Simulation summary

Within r2SCAN, for the best-conducting or the mean polarisation, MgIn8 (I4/mmm) is found to have a first plasmon energy Ep (best-conducting or mean polarisation) of 11.06 eV.
Within PBEsol, for the best-conducting or the mean polarisation, NdAuGa3 (No. 107) (wavelength: 300, thickness: 10) (remark: above a zero of ε1 at 0.54 eV that is too damped to count) is found to have a first plasmon energy Ep (best-conducting or mean polarisation) of 13.20 eV.
Within r2SCAN, for the best-conducting or the mean polarisation, Heusler Rh2MnSn (Fm-3m) (remark: above a zero of ε1 at 1.24 eV that is too damped to count) is found to have a first plasmon energy Ep (best-conducting or mean polarisation) of 6.12 eV.
Within r2SCAN, for the best-conducting or the mean polarisation, Li2AgAl2 (No. 166) (remark: above a zero of ε1 at 1.41 eV that is too damped to count) is found to have a first plasmon energy Ep (best-conducting or mean polarisation) of 13.92 eV.
Within r2SCAN, for the best-conducting or the mean polarisation, Y3MnCo8 (R3m) (remark: above a zero of ε1 at 0.65 eV that is too damped to count) is found to have a first plasmon energy Ep (best-conducting or mean polarisation) of 14.17 eV.
Within r2SCAN, for the best-conducting or the mean polarisation, L12 ScAl3 (remark: above a zero of ε1 at 1.08 eV that is too damped to count) is found to have a first plasmon energy Ep (best-conducting or mean polarisation) of 15.54 eV.
Within r2SCAN, for the best-conducting or the mean polarisation, MgTi4O8 (No. 216) (remark: above a zero of ε1 at 0.16 eV that is too damped to count) is found to have a first plasmon energy Ep (best-conducting or mean polarisation) of 1.61 eV.
Within r2SCAN, for the best-conducting or the mean polarisation, Sc2HfN3 (No. 71) is found to have a first plasmon energy Ep (best-conducting or mean polarisation) of 2.11 eV.
Sc5In2Bi2 (No. 64) was studied in r2SCAN+rVV10, for the best-conducting or the mean polarisation (remark: above a zero of ε1 at 0.20 eV that is too damped to count), where its first plasmon energy Ep (best-conducting or mean polarisation) equals 13.98 eV.
Within r2SCAN, for the best-conducting or the mean polarisation, Zr4N (No. 64) (remark: above a zero of ε1 at 0.28 eV that is too damped to count) is found to have a first plasmon energy Ep (best-conducting or mean polarisation) of 16.36 eV.
NbCo2B (No. 14) was studied in r2SCAN, for the best-conducting or the mean polarisation (remark: above a zero of ε1 at 9.81 eV that is too damped to count), where its first plasmon energy Ep (best-conducting or mean polarisation) equals 21.65 eV.
Within r2SCAN, for the best-conducting or the mean polarisation, Heusler TmAg2In (remark: above a zero of ε1 at 0.96 eV that is too damped to count) is found to have a first plasmon energy Ep (best-conducting or mean polarisation) of 11.98 eV.
Tb3Co2Ge7 (No. 65) was studied in r2SCAN, for the best-conducting or the mean polarisation (remark: above a zero of ε1 at 1.42 eV that is too damped to count), where its first plasmon energy Ep (best-conducting or mean polarisation) equals 16.57 eV.
Within r2SCAN+rVV10, for the best-conducting or the mean polarisation, Zr2Nb2C3 (C2/m) (remark: above a zero of ε1 at 1.04 eV that is too damped to count) is found to have a first plasmon energy Ep (best-conducting or mean polarisation) of 20.97 eV.
MgTi4N5 (C2/m) was studied in r2SCAN, for the best-conducting or the mean polarisation (remark: above a zero of ε1 at 2.10 eV that is too damped to count), where its first plasmon energy Ep (best-conducting or mean polarisation) equals 11.74 eV.
Sc5GeTe5 (No. 12) was studied in r2SCAN+rVV10, for the best-conducting or the mean polarisation, where its first plasmon energy Ep (best-conducting or mean polarisation) equals 0.75 eV.